## Am(OH)3 [P63/m]
DFT (r2SCAN) results
mean Bader charge (Am): 2.20 e
mean Bader charge (O): -1.28 e
mean Bader charge (H): 0.54 e

## monoclinic Ti<sub>4</sub>Ta<sub>2</sub>In<sub>3</sub>C<sub>3</sub> [C2/c]
DFT (r2SCAN) results
mean Bader charge (Ti): 1.47 e
mean Bader charge (Ta): 1.31 e
mean Bader charge (In): -0.74 e
mean Bader charge (C): -2.10 e